DFT results

Q: What does r2SCAN give for Li$_2$Cu$_2$PoO$_6$ [No. 12]?
A: The E(VB) − E(VB−1) in the spin channel of the valence-band maximum is 0.05 eV.

Q: What does r²SCAN+rVV10 give for Rb$_2$TlNpS$_4$ [No. 10]?
A: The E(VB) − E(VB−1) in the spin channel of the valence-band maximum is 0.04 eV.